HSE06 predicts that VMnAl2 (F-43m) has a volume per atom of 12 Å³ per atom. r²SCAN gives Cd$_5$MgTe$_6$ (P3m1, no. 156) a volume per atom of 35 Å³ per atom. PET-OMAD-S (machine-learned potential) gives InPd$_5$ (P2/m, no. 10) a volume per atom of 15 Å³ per atom. AM05 gives PbIr$_2$Ge (P-6m2, no. 187) a volume per atom of 18 Å³ per atom. PET-OMat-S (machine-learned potential) predicts that CdGeN$_2$ (I-42d, no. 122) ((001) biaxial strain, ε = -0.8%) has a volume per atom of 13 Å³ per atom. PBEsol predicts that RbGaGeBr5Cl (P1) has a volume per atom of 34 Å³ per atom. PBEsol predicts that ScPd2Zn3 (P4mm) has a volume per atom of 15 Å³ per atom. PBEsol gives Ti3Mo5 (Cmmm) a volume per atom of 15 Å³ per atom.